Computed values

We ran r²SCAN on Ni6OsZn intermetallic in Fm-3m, #225 and found that its volume is 11.2 Å³ per atom.
When Ga16BiCa7Se16S16 in P2, #3 is calculated with r²SCANh, the volume is 24.2 Å³ per atom.
When RuCu in R-3m is calculated with r²SCAN, the volume is 12.8 Å³ per atom.
We ran r²SCAN+rVV10 on the cesium barium telluride Cs2BaTe2 in P-3m1, #164 and found that its volume is 49.2 Å³ per atom.
We ran r²SCAN on FeNiP in Pnma and found that its volume is 11.1 Å³ per atom.
When CdLaPSe in P3m1, #156 is calculated with r²SCAN+rVV10, the volume is 27.6 Å³ per atom.
We ran r²SCAN+U+rVV10 on the barium lanthanum nickel oxide BaLa2NiO5 in P-42_1m, #113 and found that its volume is 15.2 Å³ per atom.
When Sc2O2Te in P21/m is calculated with r²SCAN, the volume is 17.1 Å³ per atom.
When HgZn2Be2S5 in P21 is calculated with r²SCAN+rVV10, the volume is 18.1 Å³ per atom.
We ran r²SCAN on Zn3Sn(CN2)4 in C2 and found that its volume is 13.7 Å³ per atom.
When the yttrium tantalum carbide YTa26C27 in Fm-3m, #225 is calculated with r²SCAN, the volume is 11.2 Å³ per atom.
We ran GGA-PBEsol on the lanthanum cobalt germanide LaCo2Ge2 in I4/mmm, #139 and found that its volume is 16.5 Å³ per atom.
We ran HSE06+D3 on Ti13P2S27 in P3 and found that its volume is 17.8 Å³ per atom.
When AlGaMg4Na2Te8 in P1, #1 is calculated with r²SCAN+rVV10, the volume is 33.7 Å³ per atom.
We ran r²SCAN on Cu2Cr3IrSe8 in P4332 and found that its volume is 19.9 Å³ per atom.
When WSi2N4 in R3m is calculated with r²SCAN+rVV10, the volume is 10.3 Å³ per atom.